[DFT-HSE06] tetragonal FeRu₂HfC (space group P4/mmm), neutral interstitial N atom (Nᵢ), 30-atom cell: density of electronic states g(E) within roughly 0.4 eV on either side of the Fermi level = 0.304 states/eV per atom
[r²SCAN+SOC] trigonal Sn₃Cu₂Au (space group P-3m1), substitutional Al impurity at the Sn site (Al_Sn) (site 2 of 3), 1 in 18: density of electronic states g(E) within roughly 0.4 eV on either side of the Fermi level = 0.316 states/eV per atom
[TPSS] fluorite-type CoSi2 (space group Fm-3m): density of electronic states g(E) within roughly 0.4 eV on either side of the Fermi level = 0.364 states/eV per atom
[BEEF-vdW] monoclinic Cu₂Ag₇ (space group C2/m), neutral native Ag interstitial (Agᵢ), 36-atom cell: density of electronic states g(E) within roughly 0.4 eV on either side of the Fermi level = 0.248 states/eV per atom
[vdW-DF-cx] hexagonal In₂Pt₃ (space group P6₃/mmc) (remark: doubtful): density of electronic states g(E) within roughly 0.4 eV on either side of the Fermi level = 0.228 states/eV per atom
[optB88-vdW] TaSn3SSe7 (space group P3m1), Y substituting for Ta, 1 in 4: density of electronic states g(E) within roughly 0.4 eV on either side of the Fermi level = 0.161 states/eV per atom
[r²SCAN+rVV10] monoclinic Sn₂Ge₃C (space group Cm), neutral Ge-site vacancy (V_Ge) (next to 1 C), 30-atom cell (remark: doubtful: the average over energy may be far from the value at the Fermi level itself, and can even change the other way): density of electronic states g(E) within roughly 0.4 eV on either side of the Fermi level = 0.201 states/eV per atom
[DFT-r2SCAN] tetragonal Ir₂CaGe₂ (space group I4/mmm), neutral interstitial Ar atom (Arᵢ), 25-atom cell: density of electronic states g(E) within roughly 0.4 eV on either side of the Fermi level = 0.270 states/eV per atom
[WC] cubic RuMnTiHf (space group F-43m): density of electronic states g(E) within roughly 0.4 eV on either side of the Fermi level = 0.849 states/eV per atom, spin polarization near the Fermi level = -21.78 %, highest spin magnetic moment among all atomic sites = 0.405 μ_B, magneto-crystalline anisotropy energy per atom (positive values indicate an easy axis) = 0.000 meV/atom, magnetocrystalline anisotropy energy density (positive for an easy axis) = 0.000 MJ/m³, orbital magnetic moment μL of the most magnetic species = 0.019 μ_B
[DFT-r2SCAN] trigonal In₂VZr₃C₂ (space group P3m1), substitutional P impurity at the C site (P_C) (next to 3 V and 3 Zr), 1 in 8 (remark: doubtful: the cells may be in different spin or electronic states, so their differences needn't come from the stated change): density of electronic states g(E) within roughly 0.4 eV on either side of the Fermi level = 0.412 states/eV per atom, total spin moment ms of the cell = 2.36 μ_B
[HISS] Nb5Si3 (space group I4/mcm), Sc substituting for Nb (site 3 of 3), 10% Sc: density of electronic states g(E) within roughly 0.4 eV on either side of the Fermi level = 0.239 states/eV per atom
[r²SCAN+rVV10] monoclinic MoCrY₂CSi₂ (space group Cm), substitutional Mn impurity at the Cr site (Mn_Cr), 1 in 4: density of electronic states g(E) within roughly 0.4 eV on either side of the Fermi level = 0.395 states/eV per atom, spin polarization near the Fermi level = 6.75 %, total spin moment ms of the cell = 3.725 μ_B, highest spin magnetic moment among all atomic sites = 2.309 μ_B
[DFT (LDA)] trigonal ZnZr₆Sb₂ (space group P31m), neutral interstitial H atom (Hᵢ), 27-atom cell: density of electronic states g(E) within roughly 0.4 eV on either side of the Fermi level = 0.682 states/eV per atom
[DFT-r2SCAN] orthorhombic Ti₂HfC (space group Cmmm), neutral Ti-site vacancy (V_Ti), 36-atom cell: density of electronic states g(E) within roughly 0.4 eV on either side of the Fermi level = 0.814 states/eV per atom
[HISS] orthorhombic Al₇Ti₈Ge (space group Imma), far pair: density of electronic states g(E) within roughly 0.4 eV on either side of the Fermi level = 0.472 states/eV per atom
[DFT-r2SCAN] Ti2GeN (space group P63/mmc), Bi substituting for Ti, 25% Bi: density of electronic states g(E) within roughly 0.4 eV on either side of the Fermi level = 0.476 states/eV per atom
[optPBE-vdW] antiperovskite SnY₃C, substitutional In impurity at the Sn site (In_Sn), 1 in 8: density of electronic states g(E) within roughly 0.4 eV on either side of the Fermi level = 0.424 states/eV per atom
[DFT-PBEsol] orthorhombic TaTi₂Si₆ (space group C222), neutral Ta-on-Ti antisite (Ta_Ti), 36-atom cell: density of electronic states g(E) within roughly 0.4 eV on either side of the Fermi level = 0.291 states/eV per atom
[r²SCAN+rVV10] cubic Laves phase Os₂Th, substitutional Cu impurity at the Os site (Cu_Os), 1 in 16: density of electronic states g(E) within roughly 0.4 eV on either side of the Fermi level = 0.904 states/eV per atom
[DFT-r2SCAN] orthorhombic Ni₃Ti₂ (space group Cmcm): density of electronic states g(E) within roughly 0.4 eV on either side of the Fermi level = 0.710 states/eV per atom
[DFT-HSE06] tetragonal Al₃GaLa (space group I4mm): density of electronic states g(E) within roughly 0.4 eV on either side of the Fermi level = 0.400 states/eV per atom
[MS-PBEl] γ′-Ni3Al (space group Pm-3m), Li substituting for Al, 1 in 8: density of electronic states g(E) within roughly 0.4 eV on either side of the Fermi level = 0.591 states/eV per atom, spin polarization near the Fermi level = -43.16 %, total spin moment ms of the cell = 8.35 μ_B, highest spin magnetic moment among all atomic sites = 0.408 μ_B
[DFT-PBEsol] tetragonal Sc₈GeAs₅ (space group I-4): density of electronic states g(E) within roughly 0.4 eV on either side of the Fermi level = 0.844 states/eV per atom
[HISS] rhombohedral AlZnCuBa (space group R3m), neutral interstitial H atom (Hᵢ), 32-atom cell: density of electronic states g(E) within roughly 0.4 eV on either side of the Fermi level = 0.373 states/eV per atom